First-principles data

compound  space group  system  theory  remark  result
C₁₄H₁₄B₂N₂O₁₂Pt  P-1, triclinic  -  r²SCAN+D3(BJ)  -  softest optical mode frequency at q = 0 (negative if unstable) 37.38 cm⁻¹
MgAuSb  F-43m  +1% biaxial strain in the (001) plane  PET-OMAD-S (machine-learned potential)  -  softest optical mode frequency at q = 0 (negative if unstable) 118.2 cm⁻¹
VFeCoRh  Pmmm, orthorhombic  -  r2SCAN meta-GGA  doubtful  softest optical mode frequency at q = 0 (negative if unstable) 163.4 cm⁻¹
Mg₆CuGa₂  P-62m, hexagonal  -  DFT (PBEsol)  -  softest optical mode frequency at q = 0 (negative if unstable) 71.91 cm⁻¹
Ga₃BNAs₃  Cm, monoclinic  -  PET-MAD-S 1.6 (machine-learned potential)  -  softest optical mode frequency at q = 0 (negative if unstable) 68.78 cm⁻¹
Ca₃Hg₂As₄  C2/m, monoclinic  -  DFT (PBEsol)  -  softest optical mode frequency at q = 0 (negative if unstable) 45.63 cm⁻¹
La₄AlSbSe₂  P2/m, monoclinic  -  DFT (PBEsol)  -  softest optical mode frequency at q = 0 (negative if unstable) 64.82 cm⁻¹
Fe₅Ga₂Sn  I4/mmm, tetragonal  -  MACE-MPA-0 (machine-learned potential)  doubtful: it relaxed to a cell whose proportions differ from the given one's by over 8%  softest optical mode frequency at q = 0 (negative if unstable) 81.13 cm⁻¹
Mg5Se4Te  I4/mmm  -  DFT (PBEsol)  -  softest optical mode frequency at q = 0 (negative if unstable) 49.20 cm⁻¹; lowest photon energy hν with α ≥ 10 μm⁻¹ 3.209 eV; spectral reflectance at 589 nm 25.79 %; refractive index n (λ = 589 nm) 3.063; 589 nm extinction coefficient 0.018; refractive index n (λ = 193 nm) 2.235
C7H11NO4  P21  -  rVV10  -  softest optical mode frequency at q = 0 (negative if unstable) 35.02 cm⁻¹
Ni4Ag5  I4/mmm  -  DFT (PBEsol)  -  softest optical mode frequency at q = 0 (negative if unstable) 68.35 cm⁻¹
ZrVNi₂Ge₄  P4mm, tetragonal  -  SevenNet-l3i5 (machine-learned potential)  -  softest optical mode frequency at q = 0 (negative if unstable) 79.41 cm⁻¹
UReB₃  P6₃/mmc, hexagonal  (0001)-plane biaxial strain: +3.6%  LDA+SOC  -  softest optical mode frequency at q = 0 (negative if unstable) 123.8 cm⁻¹
Au₃InSn₃  R-3, rhombohedral  -  PET-OMat-S (machine-learned potential)  -  softest optical mode frequency at q = 0 (negative if unstable) 13.48 cm⁻¹
Ga₄Al₂As₃P₃  P3m1, trigonal  -  DFT (PBEsol)  -  softest optical mode frequency at q = 0 (negative if unstable) 41.57 cm⁻¹
Ti₄SiC₃ MAX phase  -  -  PET-OMAD-S (machine-learned potential)  -  softest optical mode frequency at q = 0 (negative if unstable) 76.77 cm⁻¹
C₂₆H₁₇F₂NO₄  P-1, triclinic  at a pressure of 4 GPa  rVV10  -  softest optical mode frequency at q = 0 (negative if unstable) 37.38 cm⁻¹
ScTiRuIn  P4mm, tetragonal  -  BEEF-vdW  -  softest optical mode frequency at q = 0 (negative if unstable) 101.7 cm⁻¹
CaAl2Te4  I422  -  PET-OMAD-S (machine-learned potential)  -  softest optical mode frequency at q = 0 (negative if unstable) 46.93 cm⁻¹
CaAu₄Hg₂  I4/mmm, tetragonal  -  PET-OMAD-S (machine-learned potential)  -  softest optical mode frequency at q = 0 (negative if unstable) 29.15 cm⁻¹
V₅CrFe₄  P4/mmm, tetragonal  -  PET-OMat-S (machine-learned potential)  -  softest optical mode frequency at q = 0 (negative if unstable) 70.13 cm⁻¹
Ge₆H₂₂N₂O₆P₂  P2₁/c, monoclinic  -  rVV10  -  softest optical mode frequency at q = 0 (negative if unstable) 23.54 cm⁻¹
SrCa₄Mg  P4/mmm, tetragonal  -  DFT (PBEsol)  -  softest optical mode frequency at q = 0 (negative if unstable) 59.47 cm⁻¹
LaLu₂TaO₇  Cmcm, orthorhombic  -  SevenNet-0+D3(BJ) (machine-learned potential)  -  softest optical mode frequency at q = 0 (negative if unstable) 70.14 cm⁻¹
Ta3Mo5  Imm2  -  PET-OMAD-S (machine-learned potential)  -  softest optical mode frequency at q = 0 (negative if unstable) 87.82 cm⁻¹
MnCu₃  Pm-3m, cubic  -  SevenNet-l3i5 (machine-learned potential)  not the ground state  softest optical mode frequency at q = 0 (negative if unstable) 165.4 cm⁻¹
Sc₄CoCu₃  P4/mmm, tetragonal  -  DFT (PBEsol)  -  softest optical mode frequency at q = 0 (negative if unstable) 74.49 cm⁻¹
AlBN2  P-4m2  -3% biaxial strain in the (110) plane  DFT (PBEsol)  -  softest optical mode frequency at q = 0 (negative if unstable) 226.4 cm⁻¹; mean electronic dielectric constant ε_∞ 4.764; directionally averaged long-wavelength refractive index 2.183
Re2CrMn3  R-3m  -  PET-OMat-S (machine-learned potential)  -  softest optical mode frequency at q = 0 (negative if unstable) 123.6 cm⁻¹
Mo₅Al₂  R-3m, rhombohedral  -  EAM (force field)  -  softest optical mode frequency at q = 0 (negative if unstable) 137.8 cm⁻¹
BaPb2Te3  P-3m1  -  PET-OMAD-S (machine-learned potential)  -  softest optical mode frequency at q = 0 (negative if unstable) 42.09 cm⁻¹
Mg7SnO8  R-3m  -  MACE-MPA-0 (machine-learned potential)  -  softest optical mode frequency at q = 0 (negative if unstable) -68.78 cm⁻¹